DFT results

crystal, space group, theory, E_f [eV atom⁻¹], experiment
BiHf₃P₂Ru₃, P6̄, PBE, -0.70, -
Li₂SeO₄ (lithium selenate), P2₁/c, SevenNet-0 (machine-learned potential), -1.48, "Li2SeO4 (R-3): formation enthalpy = -1127.7 kJ/mol (single crystal, 298.15 K, solution calorimetry)"